Task: estimate the HSE06 result for Sc4Si3GeO14 (space group P1, #1) (remark: doubtful: it includes the strain energy of another functional's geometry).
Answer: energy relative to the composition-weighted average of Sc2Si2O7 and Sc2Ge2O7 in their P21/c forms 3.948 meV atom⁻¹